crystal & case & functional & remark & harmonic wavenumber (intensity-weighted mean) [cm-1] \\
\hline
low-cristobalite SiO2(101) (single-silanol coverage: 4.9 nm⁻²) & band of the skeletal bend at C bonded to three C and N (mixed with the skeletal bend at Mo bonded to three N and O; rock of CH3 bonded to C; the 3rd highest in wavenumber of 3 such; 4 modes per cell) at the reacting site after the step O-H* + Mo(NtBu)2(NMe2)2 → O-Mo(NtBu)2(NMe2)* + HNMe2, cell area 1.6 nm² & PBEsol & such values missed their lab check in r2SCAN+rVV10; the product may have lower forms; less sure, as it couples to atoms that were held & 354 \\
otherwise H-covered Si(001)-2×1 & band of the rock of GeH3 bonded to Si (mixed with the motion of the slab's own bonds; 4 modes per cell) at the reacting site after the step Ge2H6(g) → GeH3* + GeH3* (at the two atoms of one dimer (bare Si and bare Si)), 2.4 nm² cell & PBEsol & the product may have lower forms & 451 \\